DFT results

Compound	Space group	System	Functional	Electronic DOS in a window of about ±0.4 eV centered on the Fermi energy [states/eV per atom]
HfZr6In	P4/mmm	neutral In interstitial, 32-atom cell	HSE	0.863